## GaN, interstitial cobalt (Co$_\text{i}$), charge +2, spin 3/2, about C3v symmetry, nucleus: Ga with 4 N at 1.94 to 1.98 Å, 3.82 Å from the atom with the most spin, mean of 3 alike
r2SCAN on HSE06 geometries results
e²qQ/h for ⁶⁹Ga: 8.58 MHz
Voronoi spin population of the atom: 0.002 electrons